At the PBEsol level, Mg4Au4Pt (I4/mmm) shows a density of states within about 0.2 eV of the Fermi energy of 0.334 states/eV per atom. At the r²SCAN level, Ti3Se (Cmcm) shows a density of states within about 0.2 eV of the Fermi energy of 0.705 states/eV per atom, a Hill shear modulus of 67.88 GPa, a VRH Young's modulus of 174.5 GPa, a Poisson's ratio (Voigt–Reuss–Hill average) of 0.285, a polycrystalline longitudinal sound velocity of 6.309 km s⁻¹ and a polycrystalline shear wave velocity of 3.459 km s⁻¹. At the optPBE-vdW level, Fe4WTa5 (P4/mmm) (under 3 GPa) shows a density of states within about 0.2 eV of the Fermi energy of 0.795 states/eV per atom, a spin polarisation of the electronic states near the Fermi level of 51.52 % and a largest atomic spin magnetic moment of 1.126 μ_B. According to LDA, Ge3SiC (Cm) has a density of states within about 0.2 eV of the Fermi energy of 0.040 states/eV per atom. According to GAM, NbMoAs3 (C2/m) has a density of states within about 0.2 eV of the Fermi energy of 0.470 states/eV per atom. According to r²SCAN, YGe2 (I4/mmm) has a density of states within about 0.2 eV of the Fermi energy of 0.624 states/eV per atom, a mean magnitude of the group velocity on the Fermi surface of 5.293 10⁵ m/s and a total energy with respect to the AlB2 structure type of 157.9 meV per atom. According to r²SCAN, Ag2Mn3Ir (Pm) has a density of states within about 0.2 eV of the Fermi energy of 0.512 states/eV per atom, a spin polarisation of the electronic states near the Fermi level of -26.93 % and a largest atomic spin magnetic moment of 4.232 μ_B. According to LDA, Al5CoNi4 (P4/mmm) has a density of states within about 0.2 eV of the Fermi energy of 0.464 states/eV per atom.